Calculated properties

compound	method	result
cyclo[C(CH2CH3)CH2CH2CHCH] adsorbed on Al/Ir-terminated IrAl(110)	rev-vdW-DF2	shortest interfacial C–Ir bond, adsorbate C to surface Ir 2.21 Å; length of the longest C-C bond within the adsorbed species 1.56 Å
CH2CHCCH2 adsorbed on Ir(211)	rev-vdW-DF2	shortest interfacial C–Ir bond, adsorbate C to surface Ir 2.04 Å; d_max(C-H) within the adsorbate 1.10 Å; length of the longest C-C bond within the adsorbed species 1.47 Å